Calculated properties

formula	case	functional	remark	oxygen-17 quadrupolar coupling C_Q [MHz]	asymmetry ηQ of the quadrupole coupling tensor
a-InGaZnO₄	O atom (neighbours Ga at 1.80 Å (which has 4 O), Zn at 1.86 Å (4 O), Zn at 1.94 Å (4 O); 2.52 Å from the defect) at an O vacancy (charge +2; the missing O was bonded to 1 In, 1 Ga and 1 Zn; nearest metals In at 1.7 Å, Zn at 2.1 Å, Zn at 3.0 Å, Ga at 3.1 Å and Ga at 3.4 Å)	r2SCAN	such values missed their lab check; a learned potential made the glass; includes a lasting rearrangement of the glass	4.81	0.16